{"formula": "monoclinic MgSbO2F", "sg": "P21/m", "case": "+1% [001] uniaxial strain", "xc": "vdW-DF", "volume [Å^3/atom]": 15.1}
{"formula": "tetragonal intermetallic TaAl4", "sg": "I4/m", "xc": "SOGGA", "mean density of states in a window of roughly ±0.2 eV centred on E_F [states/eV per atom]": 0.563}
{"formula": "tetragonal Li4CuSi (lithium copper silicide)", "sg": "P4/mmm", "xc": "PET-OMat-S (machine-learned potential)", "volume [Å^3/atom]": 18.6}
{"formula": "tetragonal intermetallic CaLaRu2Sn2", "sg": "P4mm", "case": "ε_biax = +3% in the (001) plane", "xc": "MACE-MPA-0 (machine-learned potential)", "remark": "without LO-TO splitting", "top zone-centre optical mode [cm^-1]": 170}
{"formula": "wurtzite AlP", "sg": "P63mc", "case": "ε_biax = -0.8% in the (0001) plane", "xc": "GFN1-xTB (tight binding)", "volume [Å^3/atom]": 21.2}
{"formula": "monoclinic Zn2Cd2TeS3", "sg": "Cm", "xc": "DFT (r2SCAN)", "volume [Å^3/atom]": 24.5}
{"formula": "rhombohedral GaInSSe", "sg": "R3m", "xc": "LDA (VWN)", "hole conductivity effective mass (directional harmonic mean) [m_e]": 0.320}
{"formula": "orthorhombic TiW2NbC4 (titanium tungsten niobium carbide)", "sg": "Pmm2", "xc": "HISS", "volume [Å^3/atom]": 10.2}
{"formula": "tetragonal intermetallic Ti5WAu2", "sg": "P-4m2", "xc": "hybrid DFT (HSE06)", "mean density of states in a window of roughly ±0.2 eV centred on E_F [states/eV per atom]": 0.609}
{"formula": "Mn3HgTe4", "sg": "R3m", "xc": "DFT (LDA)", "remark": "not the ground state; doubtful: it includes the strain energy of another functional's geometry", "formation energy per atom [eV/atom]": 0.42}
{"formula": "RbK2Cu3Cl6", "sg": "C2/m", "xc": "HSE06+BSE", "E_B of the lowest-lying direct exciton [eV]": 2.575}
{"formula": "tetragonal intermetallic Zr3Cu2", "sg": "I4/mmm", "xc": "HSE12s", "calculated bandgap [eV]": 0.00}
{"formula": "orthorhombic Mg2SO", "sg": "Cmmm", "case": "[010], [100] shear strain component = +3.6%", "xc": "DFT (r2SCAN)", "average nearest-neighbour interatomic distance [Å]": 2.094, "minimum first-shell coordination distance d_min of O [Å]": 1.988, "maximum first-shell bond length around oxygen [Å]": 2.036}
{"formula": "inverse perovskite Sr3NSb", "case": "ε_biax = -3% in the (001) plane, all other strains zero", "xc": "DFT (r2SCAN)", "E(ε) − E(0) [meV/atom]": 22.89, "mean in-plane stress σ_∥ (positive = tensile) [GPa]": -4.638}
{"formula": "tetragonal intermetallic HfNbRuZn", "sg": "I4/mmm", "xc": "MACE-MPA-0 (machine-learned potential)", "remark": "doubtful: it relaxed to a cell whose proportions differ from the given one's by over 8%; without LO-TO splitting", "top zone-centre optical mode [cm^-1]": 200}
{"formula": "rhombohedral intermetallic ZnAu", "sg": "R-3m", "case": "superlattice with 1/1 periodicity", "observed": "ZnAu (CsCl type, Pm-3m): band gap = 0 eV (a metal, no gap)", "xc": "DFT (r2SCAN)", "calculated bandgap [eV]": 0.00}